Simulation summary

InAg2F5 (Pnma) was studied in r2SCAN, where its mean Bader basin volume V_Bader of Ag equals 17.5 Å^3, its mean Bader basin volume V_Bader of In equals 10.8 Å^3 and its mean Bader basin volume V_Bader of F equals 12.2 Å^3.
In2Pd4Ca3 (C2/m) was studied in r2SCAN, where its mean Bader basin volume V_Bader of Ca equals 14.8 Å^3, its mean Bader basin volume V_Bader of Pd equals 27.1 Å^3 and its mean Bader basin volume V_Bader of In equals 25.5 Å^3.
V2SiTe4 (P2_1/c) was studied in r²SCAN+rVV10, where its mean Bader basin volume V_Bader of V equals 10.9 Å^3, its mean Bader basin volume V_Bader of Si equals 15.5 Å^3 and its mean Bader basin volume V_Bader of Te equals 33.2 Å^3.
Al2Y6N (Fm-3m) was studied in r2SCAN, where its mean Bader basin volume V_Bader of Y equals 19.6 Å^3, its mean Bader basin volume V_Bader of Al equals 41.6 Å^3 and its mean Bader basin volume V_Bader of N equals 15.1 Å^3.
Within r2SCAN, InPd5Y2 (I4mm) is found to have a mean Bader basin volume V_Bader of Y of 14.0 Å^3, a mean Bader basin volume V_Bader of Pd of 20.1 Å^3 and a mean Bader basin volume V_Bader of In of 18.9 Å^3.
Within r²SCAN+rVV10, Zr5Se8 (Cm) is found to have a mean Bader basin volume V_Bader of Zr of 14.3 Å^3 and a mean Bader basin volume V_Bader of Se of 29.4 Å^3.
SrK10Si12 (I-43m) was studied in r2SCAN, where its mean Bader basin volume V_Bader of K equals 24.6 Å^3, its mean Bader basin volume V_Bader of Sr equals 15.7 Å^3 and its mean Bader basin volume V_Bader of Si equals 34.9 Å^3.
Within r2SCAN, Mo4W2TaTi2 (C2/m) is found to have a mean Bader basin volume V_Bader of Ti of 10.3 Å^3, a mean Bader basin volume V_Bader of Ta of 15.1 Å^3, a mean Bader basin volume V_Bader of W of 18.7 Å^3 and a mean Bader basin volume V_Bader of Mo of 17.7 Å^3.
IrSnCa2O6 (P2_1/c) was studied in r2SCAN, where its mean Bader basin volume V_Bader of Ca equals 11.2 Å^3, its mean Bader basin volume V_Bader of Sn equals 9.8 Å^3, its mean Bader basin volume V_Bader of Ir equals 12.3 Å^3 and its mean Bader basin volume V_Bader of O equals 12.5 Å^3.
C34H28Cl4Cu2N2O8 (P-1) was studied in r²SCAN+rVV10, where its mean Bader basin volume V_Bader of N equals 12.9 Å^3, its mean Bader basin volume V_Bader of H equals 6.4 Å^3, its mean Bader basin volume V_Bader of Cu equals 9.1 Å^3, its mean Bader basin volume V_Bader of C equals 10.2 Å^3, its mean Bader basin volume V_Bader of O equals 15.0 Å^3 and its mean Bader basin volume V_Bader of Cl equals 31.1 Å^3.
Within r2SCAN, Au9Ca2Ba (R-3m) is found to have a mean Bader basin volume V_Bader of Ba of 24.6 Å^3, a mean Bader basin volume V_Bader of Ca of 14.3 Å^3 and a mean Bader basin volume V_Bader of Au of 23.0 Å^3.
BiNi9Mn2 (P4/mmm) was studied in r2SCAN, where its mean Bader basin volume V_Bader of Mn equals 10.2 Å^3, its mean Bader basin volume V_Bader of Ni equals 11.8 Å^3 and its mean Bader basin volume V_Bader of Bi equals 17.8 Å^3.
Within r2SCAN, ULa6O12 (R-3) is found to have a mean Bader basin volume V_Bader of La of 19.1 Å^3, a mean Bader basin volume V_Bader of U of 14.8 Å^3 and a mean Bader basin volume V_Bader of O of 15.6 Å^3.
Within r2SCAN, Sc8As3PS3 (R-3m) is found to have a mean Bader basin volume V_Bader of Sc of 13.0 Å^3, a mean Bader basin volume V_Bader of As of 30.0 Å^3, a mean Bader basin volume V_Bader of P of 26.5 Å^3 and a mean Bader basin volume V_Bader of S of 26.4 Å^3.
Within r2SCAN, Mn2Y3C6 (P6_3/m) is found to have a mean Bader basin volume V_Bader of Y of 14.6 Å^3, a mean Bader basin volume V_Bader of Mn of 12.9 Å^3 and a mean Bader basin volume V_Bader of C of 12.0 Å^3.
Within r2SCAN, La2MgNi3Ga4 (P-4m2) is found to have a mean Bader basin volume V_Bader of La of 21.9 Å^3, a mean Bader basin volume V_Bader of Mg of 6.7 Å^3, a mean Bader basin volume V_Bader of Ni of 18.1 Å^3 and a mean Bader basin volume V_Bader of Ga of 20.3 Å^3.
Within r²SCAN+U, Mg6ZnFeO8 (P4/mmm) is found to have a mean Bader basin volume V_Bader of Mg of 4.5 Å^3, a mean Bader basin volume V_Bader of Zn of 8.4 Å^3, a mean Bader basin volume V_Bader of Fe of 8.9 Å^3 and a mean Bader basin volume V_Bader of O of 13.4 Å^3.
Within r2SCAN, PtBa (P6_3/mmc) is found to have a mean Bader basin volume V_Bader of Ba of 28.4 Å^3 and a mean Bader basin volume V_Bader of Pt of 32.6 Å^3.
InAu3Pd6 (P2_1/m) was studied in r2SCAN, where its mean Bader basin volume V_Bader of Pd equals 15.7 Å^3, its mean Bader basin volume V_Bader of Au equals 17.6 Å^3 and its mean Bader basin volume V_Bader of In equals 14.5 Å^3.
Within r2SCAN, Cr4Al11 (P-1) is found to have a mean Bader basin volume V_Bader of Cr of 17.8 Å^3 and a mean Bader basin volume V_Bader of Al of 13.7 Å^3.
La2Ni4GaGe3 (P-4m2) was studied in r2SCAN, where its mean Bader basin volume V_Bader of La equals 20.5 Å^3, its mean Bader basin volume V_Bader of Ni equals 14.9 Å^3, its mean Bader basin volume V_Bader of Ga equals 15.7 Å^3 and its mean Bader basin volume V_Bader of Ge equals 18.3 Å^3.
Within r2SCAN, Np2CoRbS4 (Cmcm) is found to have a mean Bader basin volume V_Bader of Rb of 26.0 Å^3, a mean Bader basin volume V_Bader of Co of 13.4 Å^3, a mean Bader basin volume V_Bader of Np of 21.1 Å^3 and a mean Bader basin volume V_Bader of S of 28.6 Å^3.
Within r2SCAN, Zn2Te3O8 (C2/c) is found to have a mean Bader basin volume V_Bader of Zn of 9.4 Å^3, a mean Bader basin volume V_Bader of Te of 19.9 Å^3 and a mean Bader basin volume V_Bader of O of 14.2 Å^3.
Pd4MgBa2Sb3 (P-4m2) was studied in r2SCAN, where its mean Bader basin volume V_Bader of Ba equals 26.1 Å^3, its mean Bader basin volume V_Bader of Mg equals 7.8 Å^3, its mean Bader basin volume V_Bader of Pd equals 24.8 Å^3 and its mean Bader basin volume V_Bader of Sb equals 27.0 Å^3.